Calculated properties

Compound & Case & Functional & Remark & Harmonic frequency [cm-1] \\
\hline
α-quartz silica & lithium in an interstitial position (Liᵢ), charge +1, C2 symmetry, local vibrational mode: the only one, mostly of atoms other than the defect's Li, in a phonon gap & r²SCAN & its lab check passed, but had no case like this & 987 \\